Simulation summary

GGA-PBEsol predicts that α-quartz SiO2 [P3221] (+2.4% biaxial strain in the (0001) plane) has a calculated E_gap of 5.58 eV. Experimentally, unstrained SiO2 (quartz, P3121) has a band gap of 9.0 eV (approximate).
LAK predicts that RuCo2NiSi8 [R3m] (+1% biaxial strain in the (10-10) plane) has a calculated E_gap of 0.00 eV.
DFT-LDA predicts that Ba3ZrSn2O9 [P4/mmm] (at 8 GPa) has a calculated E_gap of 1.74 eV.
r²SCAN predicts that SnSi3 [#63] has a calculated E_gap of 0.44 eV.